First-principles data

Calculations on Be2GeSiN4(102) surface (I-42m) with r²SCAN yield an E_vac − E_VBM of 6.31 eV.
Calculations on In7B6Se6(10-11) surface (R-3) with r²SCAN yield an E_vac − E_VBM of 4.08 eV.
With r²SCAN, we obtain for MgSi2C2(0001) surface (R-3m) an E_vac − E_VBM of 3.34 eV.
Calculations on the (0001) surface of SnTa2O6 (P-31m) with r2SCAN+rVV10 yield an E_vac − E_VBM of 5.55 eV.
With r2SCAN+U, we obtain for the (11-20) surface of CsFeF6 (R-3) an E_vac − E_VBM of 9.51 eV.
Calculations on orthorhombic Sr2Si(001) surface (Pnma) with r²SCAN yield an E_vac − E_VBM of 2.47 eV.
Calculations on the (213) face of hafnium fluoride (HfF4) (I4/mmm) with r2SCAN+rVV10 yield an E_vac − E_VBM of 10.04 eV.
With r²SCAN, we obtain for the (110) surface of LaSiAsPH (Pca21) an E_vac − E_VBM of 4.51 eV.
With r2SCAN+rVV10, we obtain for the (0001) surface of Ca3GeSe4 (R-3m) an E_vac − E_VBM of 5.53 eV.
Calculations on the (211) surface of Ni7O8 (Fm-3m) with r²SCAN yield an E_vac − E_VBM of 5.13 eV.
Calculations on Sc2Si2O7(101) surface (P43212) with r2SCAN+rVV10 yield an E_vac − E_VBM of 7.35 eV.
Calculations on the (010) face of cesium praseodymium cobalt sulfide (CsPrCoS3) (Cmcm) with r2SCAN+rVV10 (remark: 4f levels left out) yield an E_vac − E_VBM of 2.86 eV.
Calculations on the (100) surface of pyrite-type CdSe2 (Pa-3) with r2SCAN+rVV10 yield an E_vac − E_VBM of 5.15 eV.
With r2SCAN+rVV10, we obtain for the (11-20) surface of Cd4ZnTe5 (R3m) an E_vac − E_VBM of 5.51 eV.
With r²SCAN, we obtain for Cs2Te2S(201) surface (Pnma) an E_vac − E_VBM of 3.97 eV.
Calculations on the (001) surface of PbAs2Te4 (C2/m) with r2SCAN+rVV10 yield an E_vac − E_VBM of 4.98 eV.
Calculations on NaGeNbO5(100) surface (P21/c) with r2SCAN+rVV10 yield an E_vac − E_VBM of 8.51 eV.
Calculations on the (111) face of magnesium cobalt oxide (MgCo2O4) (P2/m) (no spin) with r²SCAN yield an E_vac − E_VBM of 4.61 eV.
Calculations on HfCs2Ge2O6(01-18) surface (R-3m) with r2SCAN+rVV10 yield an E_vac − E_VBM of 3.97 eV.
With r²SCAN, we obtain for GaSbO4(100) surface (Cmmm) an E_vac − E_VBM of 8.11 eV.
Calculations on the (011) face of potassium lithium carbide (KLiC2) (Pnma) with r2SCAN+rVV10 yield an E_vac − E_VBM of 3.53 eV.
Calculations on the (11-20) surface of 8H-SiC (P63mc) with r²SCAN yield an E_vac − E_VBM of 5.64 eV. Measurements on SiC (phase not stated) find an ionisation energy of 6.5 eV (approximate value).
Calculations on CuSbS2(102) surface (C2/c) with r2SCAN+rVV10 yield an E_vac − E_VBM of 5.30 eV. Experiment gives CuSbS2 (Pnma) an ionisation energy of 4.98 eV (surface cleaned in vacuo, no thermal treatment, Sb- and S-rich surface, XPS).
With r²SCAN, we obtain for the (0001) surface of Ba3(PO4)2 (R-3m) an E_vac − E_VBM of 4.50 eV.